First-principles data

bare Cu2O(111), ordered monolayer of the carboxylic acid C3H6O2 (R-COOH → RCOO* + H*, R = ethyl, H* on a surface anion), 3.23 molecules per nm², 1 per cell / BEEF-vdW on rev-vdW-DF2 geometries (remark: this kind of calculation missed its lab check; such changes were mostly too negative; a non-stoichiometric surface may be more stable; protons moved, so the layer isn't quite the equation's product; includes a rearrangement of the surface) / change in work function on coating (the step in the vacuum level, with no band bending) -1.39 eV
α-Al2O3 (surface orientation (0001), no adsorbates), ordered monolayer of the carboxylic acid C19H38O2 (R-COOH → RCOO* + H*, R = octadecyl, H* on a surface anion), 2.56 molecules per nm², 1 per cell / r²SCAN+rVV10 on rev-vdW-DF2 geometries (remark: this kind of calculation missed its lab check; such changes were mostly too negative; a surface atom has sunk, which raises the work function, and another form may be as low) / change in work function on coating (the step in the vacuum level, with no band bending) 0.88 eV
pristine anatase TiO2(101), ordered monolayer of the carboxylic acid C19H38O2 (R-COOH → RCOO* + H*, R = octadecyl, H* on a surface anion), 3.45 molecules per nm², 2 per cell / optB88-vdW on rev-vdW-DF2 geometries (remark: this kind of calculation missed its lab check; such changes were mostly too negative) / change in work function on coating (the step in the vacuum level, with no band bending) -1.14 eV
bare monoclinic HfO2(001), ordered monolayer of the carboxylic acid C9H18O2 (R-COOH → RCOO* + H*, R = octyl, H* on a surface anion), 3.79 molecules per nm², 1 per cell / BEEF-vdW on rev-vdW-DF2 geometries (remark: this kind of calculation missed its lab check; such changes were mostly too negative; includes a rearrangement of the surface) / change in work function on coating (the step in the vacuum level, with no band bending) -1.87 eV